First-principles data

Calculations on La₂Al₇ (P3̄m1) with DFT-r2SCAN yield an average volume per atom of 21 Å^3/atom.
With DFT-r2SCAN, we obtain for SrPtRuO₆ (P312) a n(Pt 5d) per atom summed over filled states of 7.4, a normalized first moment of the occupied Pt 5d projected density of states about EF of -4.38 eV, a n(Ru 4d) per atom summed over filled states of 5.5, a normalized first moment of the occupied Ru 4d projected density of states about EF of -4.54 eV, a n(O 2p) per atom summed over filled states of 4.9 and a normalized first moment of the occupied O 2p projected density of states about EF of -3.58 eV.
Calculations on ScZrRuPd (F4̄3m) with DFT-r2SCAN yield a L* (CIELAB colour) of 74, a colour parameter a* of 0.00, a CIE b* of 4 and a CIE 1976 a,b chroma of 4.
With DFT-r2SCAN, we obtain for V₇Sn (I4/mmm) a N(EF) with SOC of 0.94 per eV per atom.
Calculations on HfTiNb (P3̄m1) with DFT-r2SCAN yield an E_f of 0.1 eV per atom.
Calculations on Ca₂GeTe₄ (Pnma) with r2SCAN+rVV10 yield a centroid of the occupied Te 5p PDOS (E_VBM = 0) of -1.57 eV.
With DFT-r2SCAN, we obtain for Nb₂Co₅Ir (Amm2) a N(EF) with SOC of 0.66 per eV per atom and a cohesive energy per atom with spin-orbit coupling (SOC) of 5.42 eV per atom.
Calculations on InGa₂MoO₆ (C2/c) with r2SCAN+U yield a pressure derivative of the band gap of 18.2 meV/GPa, a calculated volume deformation potential of the band gap aV of -3.09 eV, a calculated hydrostatic deformation potential of the lowest direct gap (dE/d ln V) of -2.59 eV, a logarithmic volume derivative of the magnetic moment of 0.10 and a B of 170 GPa.
Calculations on PtBr (R-3m) with r2SCAN+rVV10 yield an E_f of -0.2 eV per atom.
Calculations on C₅H₁₃NO (P2₁2₁2₁) with r2SCAN+rVV10 yield a N NQCC (absolute value) of 3.79 MHz and a highest ν_NQR(N) of 3.17 MHz.
Calculations on C₁₂H₁₀N₂S₂ (P2₁) with r2SCAN+rVV10 yield an incompressibility of 11 GPa.
Calculations on MgNi2Sn (P63/mmc) with DFT-r2SCAN yield a magnesium electric field gradient (Vzz) of 2.90 ×10²¹ V/m², an asymmetry parameter η of the Mg EFG tensor of 0.00, a Mg NQCC (absolute value) of 14.0 MHz, a highest ν_NQR(Mg) of 4.19 MHz, a nickel electric field gradient (Vzz) of -0.88 ×10²¹ V/m² and an asymmetry parameter η of the Ni EFG tensor of 0.00.
With r2SCAN+rVV10 shifted to the HSE06 gap, we obtain for CaTbInBr6 (P-31c) a refractive index extrapolated to infinite wavelength of 1.91, an optical permittivity ε_opt of 3.66, a refractive index n (λ = 589 nm) of 1.98, a birefringence in the long-wavelength limit of 0.006, a Δn(589 nm) of 0.004 and a νd of 18.
With DFT-r2SCAN, we obtain for Ba₂Pt₃AuIn₄ (P4̄m2) a ρ × λ (worst axis) of 34.3 ×10⁻¹⁶ Ω m².
Calculations on Sc₂PdZn (P4/mmm) with DFT-r2SCAN yield an average Bader charge of Sc of 1.53 e, an average Bader charge of Pd of -1.83 e and an average Bader charge of Zn of -1.23 e.
With DFT-r2SCAN, we obtain for SrRh2 (Fd-3m) a Re εr at 633 nm wavelength of -13 and an imaginary part of the relative permittivity at 633 nm of 18.
Calculations on AuCm3O6 (P-1) with DFT-r2SCAN yield a calculated direct band gap of 1.47 eV.
Calculations on Fr₂YInI₆ (Fm3̄m) with r2SCAN+rVV10 shifted to the HSE06 gap yield a lowest photon energy with direct absorption coefficient α_dir ≥ 10 μm⁻¹ of 3.79 eV, a direct contribution to the absorption coefficient at 589 nm of 0.00 per μm and an ideal PCE at 0.5 μm absorber thickness (direct transitions only) of 3.6 %.
Calculations on C6H8NNaO5 (Ima2) with r2SCAN+rVV10 yield a volumetric mass density of 1.56 g/cm³.
With DFT-r2SCAN, we obtain for Sr₂Zn₃Al₄Ge (P4̄m2) a mean atoms-in-molecules (AIM) basin volume for Sr of 19.1 Å³, a mean atoms-in-molecules (AIM) basin volume for Zn of 25.0 Å³, a mean atoms-in-molecules (AIM) basin volume for Al of 16.2 Å³ and a mean atoms-in-molecules (AIM) basin volume for Ge of 29.2 Å³.
Calculations on Pd₅AgS (P4/mmm) with DFT-r2SCAN yield an elastic stiffness constant C11 of 201 GPa, an elastic stiffness constant C12 of 153 GPa, an elastic stiffness constant C13 of 116 GPa, an elastic stiffness constant C33 of 224 GPa, an elastic stiffness constant C44 of 31.0 GPa and an elastic stiffness constant C66 of 80.5 GPa.
With DFT-r2SCAN, we obtain for Rh₂AgB (R3̄m) an absorption cross section per particle volume (C_abs/V) for a small sphere immersed in water, 400 to 700 nm of 20 μm²/μm³ and an absorption cross section per particle volume (C_abs/V) for a small sphere immersed in water, 700 to 1350 nm of 5.1 μm²/μm³.
With DFT-r2SCAN, we obtain for Sr2Au6GaSn (Pmmn) a mean atoms-in-molecules (AIM) basin volume for Sr of 19.9 Å³, a mean atoms-in-molecules (AIM) basin volume for Au of 26.5 Å³, a mean atoms-in-molecules (AIM) basin volume for Ga of 15.4 Å³ and a mean atoms-in-molecules (AIM) basin volume for Sn of 24.9 Å³.
With DFT-r2SCAN, we obtain for Sr₃CaNi (Pm3̄m) an average volume per atom of 42 Å^3/atom.
Calculations on La₃Pd₈Zn₃ (C2/m) with DFT-r2SCAN yield an absorption cross section per particle volume (C_abs/V) for a small sphere immersed in water, 400 to 700 nm of 16 μm²/μm³ and an absorption cross section per particle volume (C_abs/V) for a small sphere immersed in water, 700 to 1350 nm of 6.4 μm²/μm³.
Calculations on CuGa (C2/m) with DFT-r2SCAN yield an absorption cross section per particle volume (C_abs/V) for a small sphere immersed in water, 400 to 700 nm of 11 μm²/μm³ and an absorption cross section per particle volume (C_abs/V) for a small sphere immersed in water, 700 to 1350 nm of 3.9 μm²/μm³.
With DFT-r2SCAN, we obtain for HoHg3 (P63/mmc) a mean atoms-in-molecules (AIM) basin volume for Ho of 16.8 Å³ and a mean atoms-in-molecules (AIM) basin volume for Hg of 25.1 Å³.
With r2SCAN+rVV10, we obtain for Li2SnSe3·7H2O (P-1) a density of states effective mass for electrons of 1.2 m_e, a CB effective density of states at 300 K of 3.5e+19 cm^-3, a ΔE to next CB of 0.91 eV, an effective hole mass of 3.9 m_e, a DOS effective mass m*_DOS (holes) of 7.7 m_e and a NV (300 K) of 5.4e+20 cm^-3.
With r2SCAN shifted to the HSE06 gap, we obtain for K2PbAs2O7 (R32) a refractive index perpendicular to the c axis at 589 nm of 1.77 and a refractive index along the c axis at 589 nm of 1.75.
With DFT-r2SCAN, we obtain for CsRb₂GdF₆ (C2/m) a cesium electric field gradient (Vzz) of -7.50 ×10²¹ V/m², an asymmetry parameter η of the Cs EFG tensor of 0.08, a Cs NQCC (absolute value) of 0.622 MHz, a highest ν_NQR(Cs) of 0.133 MHz, a rubidium electric field gradient (Vzz) of -3.83 ×10²¹ V/m² and an asymmetry parameter η of the Rb EFG tensor of 0.88.
Calculations on empressite (AgTe) with r2SCAN+rVV10 yield a density of states effective mass for electrons of 0.28 m_e, a CB effective density of states at 300 K of 3.7e+18 cm^-3, a ΔE to next CB of 0.40 eV, an effective hole mass of 1.1 m_e, a DOS effective mass m*_DOS (holes) of 2.1 m_e and a NV (300 K) of 7.7e+19 cm^-3.
With DFT-r2SCAN, we obtain for Cu2AgZn2Ga2 (C2/m) a reflectance (λ = 450 nm) of 71 %, a reflectance (λ = 550 nm) of 72 %, a reflectance (λ = 633 nm) of 75 % and a reflectance (λ = 650 nm) of 75 %.